Simulation summary

1. Cu (Fm-3m), Ni-P pair (Ni on Cu's site and P on Cu's site), 108-site supercell, 3.61 Å apart, on lattice sites 3.57 Å apart, sharing 4 host neighbours: PBEsol on rescaled r2SCAN geometries (remark: the same calculation in r2SCAN missed its lab check on indium's pairs in Cu and Ag; may not be converged with the k-mesh) Eb (positive if bound) -0.028 eV
2. cubic Mo (Im-3m, #229), F-N pair (F off-centre on a vacant Mo site and interstitial N), supercell of 108 sites, d(F–N) = 2.51 Å, no host neighbors in common, CN(F–Mo) = 5, CN(N–Mo) = 5: PBEsol on rescaled r2SCAN geometries (remark: not checked against measurements; may include binding to the vacancy beside F; the interaction reaches far, so further shells and periodic images may matter) Eb (positive if bound) 1.899 eV